crystal  symmetry  method  remark  energy of mixing from SiC and GeC in the F-43m structure [meV/atom]
cubic SiGe3C4  P-43m  LDA  doubtful: it includes the strain energy of another functional's geometry  5.109